When the Na1 O3 Te1 (11-20) surface (space group R3) is calculated with r2SCAN meta-GGA, the γ_surf is 0.5 J m⁻².
When the Br2 Ca2 O1 (001) surface (space group Pnma) is calculated with r2SCAN meta-GGA, the ionization potential (IP) is 6.4 eV.
We ran r2SCAN meta-GGA on Zn3V2O8 (trizinc divanadate) (space group R-3m) and found that its average volume per atom is 11 Å³/atom.
When Ba1 Li2 Te6 Y4 (space group P3m1) is calculated with r2SCAN meta-GGA, the average volume per atom is 30 Å³/atom.
When InAl2Sb3 (space group P-4m2) (carriers: holes) is calculated with PBEsol, with HSE06's band energies, the hole mobility along the highest-mobility axis (full matrix elements) is 700 cm²/Vs, the in-plane hole mobility (ab plane of a tetragonal, trigonal or hexagonal crystal) is 700 cm²/Vs, the μh along c (tetragonal, trigonal or hexagonal) is 450 cm²/Vs, the hole mobility weighted by the density-of-states effective mass to the power 3/2 is 110 cm²/Vs, the hole transport relaxation time τh is 140 fs and the thermopower magnitude at a hole density of 10¹⁸ cm⁻³ from the same model is 320 μV/K.
We ran r2SCAN meta-GGA on the O12 Pb1 V4 (101) surface (space group Pbcn) and found that its γ_surf is 0.1 J m⁻².
We ran r2SCAN meta-GGA on SrHg3Ti4O12 (space group R3) and found that its D_calc is 7.67 g/cm³, its energy above the convex hull of competing phases is 59 meV atom⁻¹ and its cohesive energy (E_coh) is 5.22 eV per atom.
We ran r2SCAN meta-GGA on P2 S1 Sc3 (space group Immm) and found that its compression modulus is 104 GPa.
When the (110) surface of CrB4 (space group Immm) (no spin) is calculated with r2SCAN meta-GGA, the work function φ is 5.3 eV.
When the Fe2 O5 Sr2 (011) surface (space group Ima2) is calculated with r2SCAN meta-GGA (remark: may be polar), the γ_surf is 1.3 J m⁻².
We ran r²SCAN+U on perovskite lanthanum vanadium trioxide (space group Pnma) (remark: without LO-TO splitting) and found that its top zone-centre optical mode is 676 cm^-1.
When Cd3Se2S (space group Cc) is calculated with phonons at Γ and the response to a field (r²SCAN+rVV10), the εs (AMSET input) is 9.6 and the effective polar-mode energy Epo is 29 meV.
When Y3AlO6 (space group Cmc21) is calculated with r2SCAN meta-GGA, the G is 71 GPa and the modulus of elasticity is 184 GPa.
When GaO (space group Cmc21) (temperature: 300) is calculated with Boltzmann equation in PET-MAD, on a structure that the potential relaxed and DFT didn't, the MLIP-BTE ⟨κ_lat⟩ at 300 K is 16.91 W/m·K, the lattice contribution to the thermal conductivity at 300 K, maximum over all directions (Boltzmann transport, machine-learnt potential) is 19.38 W/m·K, the lattice thermal conductivity along the least conductive direction at 300 K (BTE, machine-learned potential) is 12.41 W/m·K, the MLIP-based Boltzmann-transport lattice thermal conductivity anisotropy (highest/lowest direction) at 300 K is 1.56, the orientation-averaged phonon thermal conductivity at 300 K excluding phonon-isotope scattering (BTE with MLIP force constants) is 17.13 W/m·K and the avg. phonon linewidth/frequency (300 K, BTE, ML potential) is 0.97 %.
We ran r2SCAN meta-GGA on PtSnO4 (space group P2/m) and found that its ΔEf is -1.2 eV per atom.
We ran r2SCAN meta-GGA on the Al1 Li2 Mg12 O16 Sc1 (10-17) surface (space group R-3m) (remark: may be polar) and found that its γ_surf is 1.7 J m⁻².